Formula & Symmetry & System & Theory & Remark & Result \\
\hline
Ba2GaTaO6 & No. 225 & mobile holes (h⁺) & r2SCAN with spin–orbit coupling & - & S at carrier concentration 1e+18 cm⁻³ and T = 600 K 818 μV K⁻¹; S at carrier concentration 1e+19 cm⁻³ and T = 600 K 620 μV K⁻¹; S at carrier concentration 1e+20 cm⁻³ and T = 600 K 421 μV K⁻¹; S at carrier concentration 1e+21 cm⁻³ and T = 600 K 225 μV K⁻¹ \\
GeP2S6 & No. 146 & mobile holes (h⁺) & HSE06 with spin–orbit coupling & - & S at carrier concentration 1e+18 cm⁻³ and T = 300 K 745 μV K⁻¹; S at carrier concentration 1e+19 cm⁻³ and T = 300 K 547 μV K⁻¹; S at carrier concentration 1e+20 cm⁻³ and T = 300 K 349 μV K⁻¹; S at carrier concentration 1e+21 cm⁻³ and T = 300 K 153 μV K⁻¹ \\
Ag3NbTe2Se2 & Cmm2 & at 600 K & r2SCAN+rVV10 & - & phonon thermal conductivity 0.84 W m-1 K-1; isotopically pure κph 0.84 W m-1 K-1; lattice thermal conductivity including grain-boundary scattering (100 nm grains) 0.60 W m-1 K-1; thermal diffusivity due to phonons 0.62 mm²/s; CV 1.36 MJ/(m³ K); heat-capacity-weighted anharmonic phonon linewidth as a percentage of frequency 7.3 \\
K2HI & No. 62 & - & r2SCAN+rVV10 & without LO-TO splitting & highest optical phonon frequency at Γ 711 cm-1 \\
GeSe & No. 166 & - & HSE06 with spin–orbit coupling & - & undoped Seebeck coefficient at 300 K in the density-of-states scattering model -5 μV K⁻¹; undoped Seebeck coefficient at 600 K in the density-of-states scattering model 35 μV K⁻¹; undoped Seebeck coefficient at 900 K in the density-of-states scattering model 49 μV K⁻¹ \\
Ga2Te2Se & No. 9 & - & r2SCAN with spin–orbit coupling & - & intrinsic conductivity per unit relaxation time (σ/τ) at T = 600 K 1.1e-05 ×10¹⁸ per Ω m s; intrinsic conductivity per unit relaxation time (σ/τ) at T = 900 K 0.0018 ×10¹⁸ per Ω m s \\
Np(P2S6)2 & No. 88 & - & r2SCAN meta-GGA & - & one-dimensional r.m.s. amplitude of vibration of neptunium atoms at 0 K 0.035 Å; one-dimensional r.m.s. amplitude of vibration of phosphorus atoms at 0 K 0.052 Å; one-dimensional r.m.s. amplitude of vibration of sulfur atoms at 0 K 0.062 Å \\
Y2Se2S & No. 63 & n-type carriers & r2SCAN with spin–orbit coupling & The undoped crystal's own electrons and holes change the coefficient by 10 μV/K or more up to 10¹⁸ per cm³ at 900 K, and the second set's often at heavier doping and lower temperature too. Those values hang on the gap, and on giving electrons and holes the same relaxation time. r2SCAN usually makes a gap too narrow. HSE06 gives these bands a gap of 1.27 eV & S at carrier concentration 1e+18 cm⁻³ and T = 900 K -507 μV K⁻¹; S at carrier concentration 1e+19 cm⁻³ and T = 900 K -373 μV K⁻¹; S at carrier concentration 1e+20 cm⁻³ and T = 900 K -187 μV K⁻¹ \\